DFT results

When O9Pb3SnTi2 (P4/mmm) is calculated with MACE-MPA-0+D3(BJ) (machine-learned potential) (remark: without LO-TO splitting), the highest phonon wavenumber at q = 0 (without LO–TO splitting) is 765 cm-1. When Na4O9P2Ti (Cmme) (-1% axial strain in the [001] direction) is calculated with DFT-PBEsol (remark: without LO-TO splitting), the highest phonon wavenumber at q = 0 (without LO–TO splitting) is 1161 cm-1. When hcp Ni (P63/mmc) is calculated with EAM (force field) (remark: without LO-TO splitting), the highest phonon wavenumber at q = 0 (without LO–TO splitting) is 309 cm-1. We ran DFT-PBE on O6Pb2TiZr (Amm2) (remark: without LO-TO splitting) and found that its highest phonon wavenumber at q = 0 (without LO–TO splitting) is 778 cm-1.